Simulation summary

We ran HISS on an O vacancy complexed with added fluorine near the interface of a GeO2 film with its Ge(001) substrate (depth in a-GeO2 = 0.4 Å, relative to interface 1) (remark: one site in one model; the same calculation in HSE06 missed its lab check) and found that its thermodynamic charge-state transition energy (+1/-1) from the top of the germanium valence band is 0.81 eV. When a Sb-substituted Ge dangling-bond site (two Ge and one O back-bonds) near the Al2O3/Ge(001) interface (0.8 Å inside the Ge from interface 1, where its top (001) surface meets Al2O3) is calculated with HISS (remark: one site in one model; the same calculation in HSE06 missed its lab check), the thermodynamic charge-state transition energy (0/-1) from the top of the germanium valence band is 0.83 eV.